Simulation summary

crystal, symmetry, functional, volume [Å³ per atom]
CoTi7N8, "Fm-3m, cubic", r²SCAN, 9.4